Calculations on near-interface H interstitial in the o-Hf0.5Zr0.5O2(100)/a-Al2O3 stack (2.5 Å into the amorphous Al2O3 from interface 2, bonded to 1 O at charge +1, bonded to 2 Al at charge -1, Fermi level at the VBM of orthorhombic Hf0.5Zr0.5O2, against H2 molecules) with HISS (remark: one site in one model; not checked against measurements) yield a formation energy (charge +1) of -4.00 eV, a formation energy (charge 0) of 2.79 eV and a formation energy (charge -1) of 5.19 eV.

With RPBE//PBE0-D3(BJ), we obtain for the gas-phase reaction Al(CH3CH(CH2)CH3)F2 → Al(CH3)F2 + CH3CHCH2 (remark: the same calculation in ωB97M-V missed its lab check on main-group barriers) an activation enthalpy at 298 K (one step) of 136.7 kJ/mol.

With HSE06 (partly with r2SCAN force constants) + T-matrix and Boltzmann transport, we obtain for interstitial P in 3C-SiC (F-43m) (charge +5, no free-carrier scattering, 1e20 defects/cm³) (remark: the same calculation in r2SCAN missed its lab check on dopants that give free carriers; the defect's scattering is probably a little low; may not be converged in the phonon mesh) a reduction of the lattice thermal conductivity at 300 K of 50 % and an added thermal resistivity at 300 K of 1.9 m K/kW.

With r2SCAN-D4//ωB97X-D3(BJ), we obtain for dissociative electron attachment to gas-phase B(OH)3 producing B(OH)2⁻ and OH (remark: not checked against measurements) a thermochemical threshold energy at 0 K of 5.75 eV.

Calculations on SiF2 adsorbed on Ru(0001), with a quarter layer of O in hcp hollows (2×2) (coverage 0.99 per nm², intact) with r2SCAN+rVV10 (remark: a bond of the surface opens) yield a net Bader charge on the adsorbate of 0.85 e and a work function change on adsorption of 0.54 eV.

With scalar-relativistic Hartree-Fock, we obtain for the Mg + Kr system (two neutral atoms in free space) (lowest unrestricted SCF solution located) (remark: unlike r2SCAN's) a net number of unpaired spins (0.3 Å apart) of 2, a net number of unpaired spins (0.35 Å apart) of 2, a net number of unpaired spins (0.4 Å apart) of 2, a net number of unpaired spins (0.45 Å apart) of 2, a net number of unpaired spins (0.5 Å apart) of 2 and a net number of unpaired spins (0.6 Å apart) of 2.

Calculations on Sc-substituted AlN in the layered hexagonal phase, kept flat, with Sc at 8.33% cation-site occupancy (0 GPa, Al44Sc4N48 quasirandom supercell, single configuration) with DFT-LDA (remark: not checked against measurements) yield an energy relative to the wurtzite phase of 132.9 meV per formula unit.

With r2SCAN-D4//ωB97X-D3(BJ), we obtain for the dissociative attachment of a free electron to MoF5(NH2) (gas phase, products MoF4(NH2)⁻ and F) (remark: not checked against measurements) a thermochemical threshold energy at 0 K of 1.47 eV.